- BaMn₂Sb₂ (barium manganese antimonide) (I4/mmm, #139), (103) slab: r²SCAN surface energy 0.5 J/m²